crystal, space group, case, method, result
Al6O, R-3m, -, hybrid DFT (HSE06), V/N 22 Å3/atom
Al7PAs4Sb2, R3m, -, DFT-PBEsol, VRH shear modulus G 36.14 GPa; E_VRH 91.88 GPa; C11 121.2 GPa; C12 41.85 GPa; C13 35.84 GPa
ScHfN, P6̄m2, -, PET-MAD-S 1.6 (machine-learned potential), lowest zone-centre optic mode frequency (negative when imaginary) 61.22 cm⁻¹
Pt₂Cu₄Al₉, P3̄m1, -, DFT (r2SCAN), V/N 15 Å3/atom
CO2-III, Cmce, at 4 GPa, RS-DDH, computed Eg 11.3 eV
anticotunnite Li₂O, -, -, MVS, electron effective mass m* 0.91 m0
Sr₂CuO₂I, R3̄m, "(0001) in-plane biaxial strain of -2.4%, no out-of-plane cell relaxation", hybrid DFT (HSE06), ⟨dNN⟩ 2.271 Å; shortest bond length from Sr to its first coordination sphere 2.397 Å; largest Sr–ligand distance in the first coordination shell 2.397 Å
LaCu₂BiO₂Se₂, P4mm, -, hybrid DFT (HSE06), computed Eg 1.2 eV